Simulation summary

With r²SCAN+rVV10, we obtain for Sb_ad on free-standing ML phosphorene (remark: such values missed their lab check) a transition level above valence band (+1/0) of 0.36 eV, a transition level below conduction band (+1/0) of 0.67 eV, a transition level relative to the vacuum level (+1/0) of -4.83 eV, a transition level above valence band (0/-1) of 1.14 eV, a transition level below conduction band (0/-1) of -0.11 eV and a transition level relative to the vacuum level (0/-1) of -4.06 eV.
Calculations on a Br atom occupying a Se lattice site in 2H-tungsten diselenide (P6_3/mmc) with hybrid DFT (HSE06) (remark: not converged with the cell's size; this method missed its lab check) yield a transition level above valence band (+1/0) of 1.23 eV and a transition level below conduction band (+1/0) of 0.28 eV.
Calculations on a Se atom occupying an O lattice site in alpha-alumina (spin magnetic moments of 0 and 1 μB in charge states +6 and +5, respectively) with DD-r²SCAN (remark: it has rearranged away from the named sites; an unsure charge correction) yield a transition level above valence band (+6/+5) of 1.00 eV and a transition level below conduction band (+6/+5) of 9.15 eV.
Calculations on a Se atom occupying a Ge lattice site in ordered Ge0.25Si0.75 (P-4m2) (ordered alloy) with hybrid DFT (HSE06) (remark: a less sure level; may be too deep; a charge may not be stable; this method missed its lab check) yield a transition level above valence band (+1/0) of 0.62 eV and a transition level below conduction band (+1/0) of 0.30 eV.
With r²SCAN+rVV10 with HSE06 band edges, we obtain for a Sn atom occupying a Zn lattice site in zinc telluride (ZnTe) (remark: spin-orbit coupling matters here, and is left out; a charge may not be stable) a transition level above valence band (0/-2) of 2.31 eV and a transition level below conduction band (0/-2) of 0.01 eV.
Calculations on a complex of a H interstitial and a Ga atom occupying a Si lattice site in low quartz (silica) (spin-polarized, total moment 1 μB at charge state -1 and 0 μB at charge state -2, not the lowest-energy structure but a metastable one at charge state -2) with DD-r²SCAN (remark: it has rearranged away from the named sites; one charge is never the lowest (negative U); the pair isn't bound at some charges) yield a transition level above valence band (-1/-2) of 8.66 eV and a transition level below conduction band (-1/-2) of 1.92 eV.
With DD-r²SCAN, we obtain for an oxygen divacancy in bixbyite scandium oxide (most stable geometry for each charge state) (remark: not checked against measurements) a transition level above valence band (+1/0) of 5.02 eV, a pressure coefficient of the transition level's height above the valence band (+1/0) of -4 meV/GPa and a pressure coefficient of the transition level's depth below the conduction band (+1/0) of 12 meV/GPa.
With hybrid DFT (HSE06), we obtain for O-site N in amorphous In-Ga mixed oxide ([In]:[Ga] = 2:1) (O site, first coordination shell in the undefected structure: 2 Ga (1.92, 1.94 Å) + 1 In (2.06 Å)) (remark: a learned potential made the glass; not checked against measurements, and a related check on crystals missed; one site in one model) a transition level above valence band (+1/-1) of 2.38 eV.